Within r²SCAN, cubic lithium cobalt germanide LiCo$_2$Ge [Fm$\bar{3}$m, no. 225] is found to have an E$_f$ of -0.1 eV atom⁻¹.